{"formula": "K2MnPI", "sg": "Ima2", "xc": "MACE-MPA-0 (machine-learned potential)", "remark": "not the ground state", "lowest optical phonon at the zone centre (negative if imaginary) [cm⁻¹]": 36.47}
{"formula": "Cu2 Ga1 O4 Sc1", "sg": "P-3m1", "xc": "MACE-MPA-0 (machine-learned potential)", "lowest optical phonon at the zone centre (negative if imaginary) [cm⁻¹]": 51.17}
{"formula": "ThAu2Al2", "sg": "P4/nmm", "case": "+1.5% biaxial strain in the (110) plane, other dimensions held", "xc": "PBEsol", "lowest optical phonon at the zone centre (negative if imaginary) [cm⁻¹]": 49.73}
{"formula": "Li6NBr3", "sg": "Fm-3m", "case": "at 16 GPa", "xc": "SevenNet-0 (machine-learned potential)", "lowest optical phonon at the zone centre (negative if imaginary) [cm⁻¹]": -235.1}